Computed values

Within HSE06@PBE, the (11-20) facet of BiLi2NbO6 (R-3) (10.3 Å film) is found to have a calculated direct gap E_g,dir of 2.604 eV.